Calculated properties

formula, space group, case, functional, result, experimental value
Sc2InAl2N5, #71, +3% uniaxial strain parallel to [100], r²SCAN, a 3.187 Å; lattice parameter b 4.385 Å; unit cell dimension c 15.41 Å; ρ_calc 5.069 g/cm^3; ⟨d_NN⟩ 2.145 Å; shortest center-to-vertex distance in the Sc coordination polyhedron 2.159 Å, -
NbMnIrNi, #25, +1% uniaxial strain parallel to [100], GGA-PBEsol, a 2.757 Å; lattice parameter b 3.669 Å; unit cell dimension c 5.356 Å; ρ_calc 12.22 g/cm^3; ⟨d_NN⟩ 2.579 Å; shortest center-to-vertex distance in the Mn coordination polyhedron 2.607 Å, -
Ge5Si3, P3m1, +1.2% biaxial strain in the (0001) plane, r²SCAN, a 3.983 Å; unit cell dimension c 25.76 Å; ρ_calc 4.198 g/cm^3; ⟨d_NN⟩ 2.413 Å; shortest center-to-vertex distance in the Si coordination polyhedron 2.356 Å; maximum first-shell bond length around silicon 2.427 Å, -
CuAu-ordered Ga2AsP, -, biaxially strained by -1.5% in the (001) plane, GGA-PBEsol, a 3.864 Å; unit cell dimension c 5.619 Å; ρ_calc 4.857 g/cm^3; ⟨d_NN⟩ 2.374 Å; shortest center-to-vertex distance in the As coordination polyhedron 2.419 Å; maximum first-shell bond length around arsenic 2.419 Å, -
hexagonal HgO, -, biaxially strained by +1.5% in the (0001) plane, PBE+D3(BJ), a 3.704 Å; unit cell dimension c 8.721 Å; ρ_calc 10.41 g/cm^3; ⟨d_NN⟩ 2.069 Å; shortest center-to-vertex distance in the O coordination polyhedron 2.069 Å; maximum first-shell bond length around oxygen 2.069 Å, "unstrained HgO (trigonal, P3121): a = 3.577, c = 8.681 Å, density = 11.14 g/cm³"
LaCuPCl, #160, -, GGA-PBE, a 4.565 Å; unit cell dimension c 21.44 Å; ρ_calc 3.461 g/cm^3; ⟨d_NN⟩ 2.321 Å, -
W3MoS7Se, #156, -0.5% uniaxial strain parallel to [1-100], PBE+D3(BJ), a 3.156 Å; unit cell dimension c 24.42 Å; ρ_calc 7.473 g/cm^3; ⟨d_NN⟩ 2.412 Å; shortest center-to-vertex distance in the S coordination polyhedron 2.390 Å; maximum first-shell bond length around sulfur 2.410 Å, -
GeSi3C3Sn, Pm, -2.4% biaxial strain in the (010) plane, LDA, a 5.496 Å; lattice parameter b 3.359 Å; unit cell dimension c 5.715 Å; ρ_calc 4.905 g/cm^3; ⟨d_NN⟩ 1.944 Å; shortest center-to-vertex distance in the Ge coordination polyhedron 2.244 Å, -